Calculated properties

Compound, Method, Shortest distance across [Å], Interface dipole [eV]
Au (110) (Fm3̄m)/CaSnO₃ (011̄2) (R3̄), r²SCAN+rVV10, 2.18, 1.00
"P63/mmc Zr(10-10) on I-42d CuAlSe2(110), fit 4", r²SCAN+rVV10, 2.59, -0.636
"CuAl (112̄) (C2/m)/ZrO₂ (100) (P4₂/nmc), fit 2", r²SCAN+rVV10, 1.81, 2.25
YIr₂ (100) (Fd3̄m)/GaN (112̄0) (P6₃mc), r²SCAN+rVV10, 2.14, 0.0637
Mo (100) (Im3̄m)/TiO₂ (100) (P4₂/mnm), r²SCAN+rVV10, 1.98, -1.60
Er (101̄1) (P6₃/mmc)/CdSiAs₂ (110) (I4̄2d), r²SCAN+rVV10, 2.69, -1.34
"Cu (110) (Fm3̄m)/Sr₃SiO₅ (101) (P4/ncc), fit 2", r²SCAN+rVV10, 1.93, 1.78
"V₂AlC (0001) (P6₃/mmc)/BaMg₂Sb₂ (0001) (P3̄m1), fit 2", r²SCAN+rVV10, 2.70, 1.78
"I41/amd Sn(101) on P-3m1 La2O3(01-11), fit 2", r²SCAN+rVV10, 2.16, 1.68
P4/mmm CoPt(001) on I41/a CaWO4(001), r²SCAN+rVV10, 1.99, 0.452
HfTe₂ (0001) (P3̄m1)/CaZn₂P₂ (0001) (P3̄m1), r²SCAN+rVV10, 2.82, 0.0998
"TbAs (100) (Fm3̄m)/Na₂PtO₂ (001) (Immm), fit 2", r²SCAN+rVV10, 2.38, 1.93